We ran MACE-MPA-0 (machine-learned potential) on stannite-type Cu2HgSnS4 (ε_[100] = -0.8%, uniaxial) (remark: without LO-TO splitting) and found that its highest zone-center phonon is 316 cm⁻¹.
We ran HSE on hexagonal Zn5Si (P-62m, hexagonal) (constrained to the Cu5Si lattice) (remark: doubtful) and found that its density of states within about 0.2 eV of the Fermi level is 0.320 states/eV per atom.
We ran LDA on ilmenite CdSnO3 (ε = +1.5% along [11-20], all other strain components zero) and found that its calculated smallest direct gap is 0.988 eV. In the lab, unstrained CdSnO3 (ilmenite, R-3) shows a band gap of 3.07 eV.
We ran GGA-PBEsol on tetragonal TaMo8 (I4/mmm, tetragonal) (at a pressure of 3 GPa) and found that its calculated band gap is 0.0 eV.